Computed values

| crystal | symmetry | case | functional | result |
|---|---|---|---|---|
| Cr4BC | I422 | +0.8% isotropic strain within the (001) plane | AM05 | calculated band gap Eg 0.0 eV |
| CuMn2InTe4 | I-42m | - | SevenNet-0 (machine-learned potential) | G_VRH 10.68 GPa; E_VRH 29.56 GPa; Poisson's ratio (Voigt–Reuss–Hill average) 0.385; longitudinal sound velocity vl (polycrystalline) 3.289 km/s; transverse wave speed cT in a polycrystalline solid 1.425 km/s; Debye characteristic temperature from elastic data 151.7 K |
| Ta2Ni5Pd5 | Pmmm | ε_[010] = -2%, uniaxial | PBEsol | D(E) averaged from about 0.4 eV below to about 0.4 eV above EF 0.772 states/eV per atom; strain energy per atom 3.032 meV per atom; uniaxial normal stress (compression negative) -3.594 GPa |
| Au3Ag6In2 | C2/m | - | MACE-MPA-0 (machine-learned potential) | ΔHf -0.1 eV/atom |